First-principles data

With DD-PBE0 on HSE06 geometries, we obtain for Re replacing Al (Re_Al) in sapphire (Al₂O₃) (charge +1, spin 3/2, about C3 symmetry, nucleus: O with 3 Al at 1.88 to 2.07 Å and 1 Re at 2.02 Å, 2.02 Å from the atom with the most spin, mean of 3 alike) an isotropic ¹⁷O HFCC of -1.43 MHz, an A_dip(¹⁷O) (A∥ = A_iso + 2A_dip) of 2.21 MHz, a nuclear quadrupole coupling constant of ¹⁷O of 2.86 MHz and a ∫(ρ↑ − ρ↓) dV over the atom's Voronoi cell of 0.079 electrons.

With rev-vdW-DF2, we obtain for solid Ti2(C11H17)2F6 (C11H17 has SMILES CCc1c(C)c(C)[c-](C)c1C) (molecular crystal, space group P21/c, 8 formula units per primitive cell) a density of 1.467 g/cm³ and a lattice repeat distance along the unique axis of 17.095 Å.

With r2SCAN+rVV10, we obtain for a loss peak (mostly the O-H stretch of weakly hydrogen-bonded OH bonded to Al) in the infrared difference spectrum (after less before, reacting groups only, field normal to the surface, 20 cm-1 line width) of the step O-H* + Hf(NMe2)4 → O-Hf(NMe2)3* + HNMe2 on AlN(10-10), with one OH on each top Al and one H on each top N (0.9 nm² cell) (remark: noisy force constants; the product may have lower forms) a vibrational frequency in the harmonic approximation of 3751 cm^-1.

With HSE06, we obtain for Ba replacing Hf adjacent to a H interstitial (Ba_Hf–Hᵢ) in m-HfO₂ (lowest formation energy configuration for each q) (remark: not checked against measurements) a CTL (-1/-3) referenced to the valence band edge, cell volume changed hydrostatically by -1.5% of 4.408 eV, a CTL (-1/-3) referenced to the valence band edge, cell volume changed hydrostatically by +1.5% of 4.372 eV, a defect level E(-1/-3) − E_v, (001) biaxial strain of +2% of 4.421 eV and a thermodynamic transition level ε(-1/-3) relative to the valence band maximum, uniaxial stress along [100] giving +1% strain of 4.363 eV.

Calculations on a Cl atom (bonded to Ta; Cl-Ta 2.23 Å) of intact adsorbed TaCl5 on Si(100)-(2×1), with one F on each dimer atom (coverage 0.85 per nm²) with HSE06 ΔSCF on r2SCAN+rVV10 geometries (remark: not checked against measurements; less sure, as electrons probably drifted into a level that the hole pulls down) yield a Cl 2p3/2 CLS relative to gas-phase TaCl₅ (Cl bonded to Ta, averaged over 5 atoms) of -0.20 eV.

Calculations on an O atom (neighbours Ga at 1.88 Å (which has 4 O), Ga at 2.00 Å (6 O), In at 2.27 Å (6 O), In at 2.43 Å (6 O)) in non-crystalline In-Ga oxide of metal composition In:Ga = 1:1 (pristine structure from quench run 6, 1 eV line broadening, absolute energy scale set by the measured peak of ZnO) with r2SCAN with half a core hole (remark: such values missed their lab check; a learned potential made the glass) yield an O K-edge onset energy (σ = 0.25 Mb) of 531.98 eV, an O K-edge absorption centroid position in the 528–548 eV window of 538.98 eV, an E_peak (O K-edge XAS, peak 1 of 3) of 533.7 eV, an energy of the 2nd of 3 maxima in the oxygen K-edge X-ray absorption spectrum of 535.7 eV and a position of the 3rd of 3 oxygen K-edge X-ray absorption peaks of 537.9 eV.

Calculations on an O atom (bonded to 2 In and 1 Ga at 1.95 to 2.23 Å) in amorphous In-Ga oxide (In:Ga = 1:2) (defect-free, quenched sample 5) with LAK on r2SCAN geometries (remark: such values missed their lab check; a learned potential made the glass) yield an electric quadrupole coupling constant C_Q of the O-17 nucleus of 3.65 MHz.

Calculations on an O atom (bonded to 2 Ga and 2 Zn; to 2 Ga and 1 Zn without the defect; 3.47 Å from the defect) at interstitial H (charge +1; as a hydroxyl; nearest metals Ga at 2.3 Å, Ga at 2.4 Å, Ga at 2.6 Å, Zn at 2.6 Å and Zn at 3.0 Å) in amorphous Ga-Zn oxide (Ga:Zn = 2:1) with r²SCAN (remark: not checked against measurements; a learned potential made the glass; without the cell's charged background, about 0.2 eV higher per unit of positive charge; with the core hole its sign may differ) yield an initial-state contribution to the O 1s binding energy shift from the average over O atoms in the defect-free film of 0.96 eV and a change in the atom's initial-state O 1s binding energy on introducing the defect of 0.81 eV.

With r²SCAN, we obtain for a Zn interstitial (Znᵢ) in anatase TiO₂ [I4₁/amd] (in the energetically most favorable arrangement on its migration route) (remark: not checked against measurements) a relaxation volume in charge state +2 with the Fermi level at the valence band maximum of 8.0 Å^3 and a relaxation volume in charge state +2 with the Fermi level at the conduction band minimum of 6.9 Å^3.

Calculations on an oxygen divacancy (V_O–V_O) in alpha-quartz SiO₂ (spin magnetic moments of 1 and 0 μB in charge states +1 and 0, respectively, metastable in charge state +1) with HISS (remark: one charge is never the lowest (negative U)) yield an offset ΔQ of the potential energy curve minima for charge states +1 and 0 of 2.53 amu^½ Å and a maximum atomic displacement between charge states +1 and 0 of 0.26 Å.

With PBE0-D3(BJ)//ωB97X-D3(BJ), we obtain for the gas-phase reaction MoCl₄ + PH₃ → Mo(PH₂)Cl₃ + HCl (remark: the same calculation in ωB97M-V missed its lab check on transition metals' reaction enthalpies) a H(products) − H(reactants) at 298 K of 57.3 kJ mol⁻¹.

Calculations on the decomposition of surface-bound CH₃CH(CH₃)OH to surface-bound CH₃CH(CH₂)OH and hydrogen adatom on Pt(111) with harmonic transition-state theory on optB88-vdW//rev-vdW-DF2 (remark: the same calculation in rev-vdW-DF2 missed its lab check on barriers) yield a base-10 logarithm of the forward reaction rate constant in s⁻¹ at 200 °C of 3.7, a base-10 logarithm of the forward reaction rate constant in s⁻¹ at 300 °C of 5.2, a base-10 logarithm of the forward reaction rate constant in s⁻¹ at 400 °C of 6.2, a log10 of the reverse reaction rate per site in s⁻¹ at unit coverages and 300 °C of 5.3 and a log10 of the reactive sticking coefficient at 300 °C of -4.6.

With r²SCAN, we obtain for Sc replacing Si adjacent to a C vacancy (Sc_Si–V_C) in 4H-SiC (polytype 4H, defect charge +1, positions: C (4-fold Si coordination, 1.88-1.90 Å) and Si (4-fold C coordination, 1.88-1.89 Å)) (remark: such values missed their lab check) an initial-state C 1s core-level shift (CLS) in binding energy vs. pristine bulk, mean over 3 atoms 2.6 Å from the defect centre of -0.46 eV, an initial-state C 1s BE shift vs. pristine bulk (one atom, 2.8 Å from defect center) of 1.04 eV, an initial-state C 1s BE shift vs. pristine bulk (one atom, 3.1 Å from defect center) of 0.82 eV, an average initial-state C 1s core-level shift (CLS, binding-energy scale) from pristine bulk for 2 atoms in the shell 3.2 Å from the defect center, lower in value of the shell's 2 environments of 0.75 eV, an initial-state C 1s core-level shift (CLS, binding-energy scale) from pristine bulk for one atom in the shell 3.2 Å from the defect center, higher in value of the shell's 2 site classes of 0.83 eV and an initial-state C 1s core-level shift (CLS) in binding energy vs. pristine bulk, mean over 2 atoms 3.8 Å from the defect centre of 0.68 eV.

Calculations on (100) cleavage through a layer of substitutional P on Mo sites in cubic Mo [Im3̄m] (P areal density 2.52 nm⁻², i.e. 1 per 4 in-plane primitive cells, uncharged cell, interlayer spacing 1.58 Å at the cut) with r²SCAN (remark: not checked against measurements; r2SCAN probably overstates the clean faces' magnetism) yield a change in the work of rigid separation from the pure host value, per phosphorus atom of -2.32 eV, a theoretical cohesive strength for rigid-block separation of 39.0 GPa and a relative change in peak traction with respect to the pure crystal of -9.1 %.

Calculations on AlCl₂I on the Al-terminated (110) surface of D0₂₃ ZrAl₃ with rev-vdW-DF2 yield a nearest-neighbour Al_ads–Zr_surf distance of 2.79 Å, a shortest aluminum-aluminum bond from adsorbate to surface of 2.82 Å, a nearest-neighbour Cl_ads–Al_surf distance of 2.37 Å, a nearest-neighbour I_ads–Al_surf distance of 2.97 Å, a longest Al-Cl bond length in the adsorbate of 2.39 Å and an intramolecular Al–I bond length of the adsorbed species of 2.69 Å.

Calculations on an H atom (of a hydroxyl; nearest O at 0.987 and 1.75 Å; its O has Zn at 2.09 Å (which has 4 O), In at 2.19 Å (6 O), In at 2.36 Å (6 O)) at interstitial H (charge -1; as a hydroxyl; nearest metals Zn at 2.5 Å, Ga at 2.7 Å, In at 2.7 Å, Zn at 2.7 Å and In at 2.9 Å) in In-Ga-Zn oxide (amorphous, 3:1:1 metal atomic ratio) with LAK on r2SCAN geometries (remark: such values missed their lab check, which had only other elements; a learned potential made the glass; it may ionize in a larger cell; metals trap two of the electrons, and in HSE06 such forms are almost never as stable as charge +1) yield a NQCC C_Q for ²H of 0.227 MHz and an asymmetry parameter η of the electric field gradient tensor of 0.07.